Computed values

NiAu2 (space group Cmmm) (Cmmm ordered phase) was studied in EAM (force field) (remark: doubtful: it relaxed to a cell whose proportions differ from the given one's by over 8%), where its transverse speed of sound in a polycrystal equals 1.516 km/s and its elastic Debye temperature equals 206.2 K.
Within PBEsol, TiWCo9Cu (space group R3m) is found to have a transverse speed of sound in a polycrystal of 3.150 km/s and an elastic Debye temperature of 471.0 K.
Rb2PdO2 (space group Immm) was studied in PBEsol, where its transverse speed of sound in a polycrystal equals 2.092 km/s and its elastic Debye temperature equals 268.2 K.
Within PBEsol, CsAgAu2Se2 (space group C2/m) is found to have a transverse speed of sound in a polycrystal of 0.982 km/s and an elastic Debye temperature of 103.9 K.
CaK2I4 (space group C2/m) was studied in PBEsol, where its transverse speed of sound in a polycrystal equals 1.370 km/s and its elastic Debye temperature equals 131.8 K.
Hf2TiN (space group Cmmm) (constrained to the Hf2ZrN lattice) was studied in PBEsol, where its transverse speed of sound in a polycrystal equals 1.769 km/s and its elastic Debye temperature equals 229.9 K.
ordered FeCoSi0.25Ge0.75 (space group Cm) was studied in PET-OMat-S (machine-learned potential), where its transverse speed of sound in a polycrystal equals 2.598 km/s and its elastic Debye temperature equals 382.9 K.
VPtGa (space group Cmcm) was studied in PBEsol, where its transverse speed of sound in a polycrystal equals 2.057 km/s and its elastic Debye temperature equals 284.9 K.
Within PBEsol, In2Al3As4Sb (space group Imm2) is found to have a transverse speed of sound in a polycrystal of 2.582 km/s and an elastic Debye temperature of 289.0 K.
CrRh12Zn3 (space group P4/mmm) was studied in PBEsol, where its transverse speed of sound in a polycrystal equals 2.997 km/s and its elastic Debye temperature equals 421.2 K.
Within SevenNet-0 (machine-learned potential), NbPtAg3Pd (space group P1) is found to have a transverse speed of sound in a polycrystal of 1.738 km/s and an elastic Debye temperature of 228.2 K.
Within HSE06, CsBe2I5 (space group C2) is found to have a transverse speed of sound in a polycrystal of 1.125 km/s and an elastic Debye temperature of 108.5 K.
Within PBEsol, U2AsN2 (space group P-3m1) is found to have a transverse speed of sound in a polycrystal of 2.742 km/s and an elastic Debye temperature of 356.7 K.
Within PBEsol, MnGeF6 (space group P-1) is found to have a transverse speed of sound in a polycrystal of 2.485 km/s and an elastic Debye temperature of 340.5 K.
NbPt6Zn (space group Cmmm) was studied in PET-OMat-S (machine-learned potential), where its transverse speed of sound in a polycrystal equals 2.198 km/s and its elastic Debye temperature equals 293.6 K.
MgZrGa6 (space group Cm) was studied in PET-OMAD-S (machine-learned potential), where its transverse speed of sound in a polycrystal equals 2.060 km/s and its elastic Debye temperature equals 268.7 K.
Cs2AuP (space group Cmcm) was studied in PBEsol, where its transverse speed of sound in a polycrystal equals 1.028 km/s and its elastic Debye temperature equals 106.8 K.
Within PBEsol, GeSiO3 (space group P2/c) is found to have a transverse speed of sound in a polycrystal of 2.909 km/s and an elastic Debye temperature of 395.2 K.
Within PBEsol, ZrTaCoSi2 (space group I-4m2) is found to have a transverse speed of sound in a polycrystal of 2.530 km/s and an elastic Debye temperature of 339.9 K.
Within r2SCAN, HgGa2S2Se2 (space group P1) is found to have a transverse speed of sound in a polycrystal of 2.014 km/s and an elastic Debye temperature of 229.5 K.
Within PET-OMat-S (machine-learned potential), ordered Hg0.5Cd0.5Se0.5Te0.5 (space group Fmm2) is found to have a transverse speed of sound in a polycrystal of 1.466 km/s and an elastic Debye temperature of 152.1 K.
NbMn4Mo5 (space group P4/mmm) was studied in PBEsol, where its transverse speed of sound in a polycrystal equals 2.618 km/s and its elastic Debye temperature equals 366.7 K.
MnHg3Se4 (space group P-43m) was studied in PBEsol, where its transverse speed of sound in a polycrystal equals 1.361 km/s and its elastic Debye temperature equals 151.5 K.
Within r2SCAN, BeCdHgTe3 (space group Cm) is found to have a transverse speed of sound in a polycrystal of 1.750 km/s and an elastic Debye temperature of 186.4 K.
CaIrCoSi2 (space group F222) (F222 ordered phase) was studied in MACE-MPA-0 (machine-learned potential), where its transverse speed of sound in a polycrystal equals 2.943 km/s and its elastic Debye temperature equals 386.7 K.
Ni8Mg (space group I4/mmm) (constrained to the Ni8Al lattice) was studied in r2SCAN, where its transverse speed of sound in a polycrystal equals 3.422 km/s and its elastic Debye temperature equals 516.0 K.
Within LDA, RuCo2NiAl2 (space group P3m1) (remark: doubtful) is found to have a transverse speed of sound in a polycrystal of 3.491 km/s and an elastic Debye temperature of 517.9 K.
MgMn2NbO6 (space group P1) was studied in r2SCAN, where its transverse speed of sound in a polycrystal equals 3.678 km/s and its elastic Debye temperature equals 552.3 K.
Within r2SCAN, ZrAu3S4 (space group P-43m) (remark: doubtful) is found to have a transverse speed of sound in a polycrystal of 1.406 km/s and an elastic Debye temperature of 157.4 K.
Within MACE-MPA-0 (machine-learned potential), Hf2Zr2RuRh3 (space group P1) is found to have a transverse speed of sound in a polycrystal of 1.717 km/s and an elastic Debye temperature of 221.0 K.
FePt3Cd2 (space group P4/mmm) was studied in HSE06, where its transverse speed of sound in a polycrystal equals 1.943 km/s and its elastic Debye temperature equals 257.2 K.
Cr4Zn2CAs (space group P-3m1) was studied in PBEsol, where its transverse speed of sound in a polycrystal equals 3.542 km/s and its elastic Debye temperature equals 514.3 K.